intermetallic Mg5AlSn4 (No. 123); r2SCAN meta-GGA; reflectance (450 nm) 81 %; reflectance (550 nm) 77 %; reflectance (633 nm) 75 %; reflectance (650 nm) 75 %
Ru3AlSi2 (P4/mmm); r2SCAN meta-GGA; reflectance (450 nm) 40 %; reflectance (550 nm) 35 %; reflectance (633 nm) 28 %; reflectance (650 nm) 26 %
intermetallic YMgAg4Al2 (No. 166); r2SCAN meta-GGA; reflectance (450 nm) 50 %; reflectance (550 nm) 48 %; reflectance (633 nm) 67 %; reflectance (650 nm) 70 %
SrLa2Mg9 (R-3m); r2SCAN meta-GGA; reflectance (450 nm) 66 %; reflectance (550 nm) 63 %; reflectance (633 nm) 70 %; reflectance (650 nm) 70 %
intermetallic Au2RhIn (No. 123); r2SCAN meta-GGA; reflectance (450 nm) 44 %; reflectance (550 nm) 47 %; reflectance (633 nm) 51 %; reflectance (650 nm) 51 %
rubidium copper cobalt selenide RbCuCoSe3 (No. 11); r2SCAN meta-GGA; reflectance (450 nm) 36 %; reflectance (550 nm) 39 %; reflectance (633 nm) 36 %; reflectance (650 nm) 36 %
chromium manganese aluminum carbide CrMn2AlC (No. 123); r2SCAN meta-GGA; reflectance (450 nm) 41 %; reflectance (550 nm) 44 %; reflectance (633 nm) 48 %; reflectance (650 nm) 48 %
lanthanum platinum boride LaPt4B (No. 191); r2SCAN meta-GGA; reflectance (450 nm) 53 %; reflectance (550 nm) 57 %; reflectance (633 nm) 60 %; reflectance (650 nm) 60 %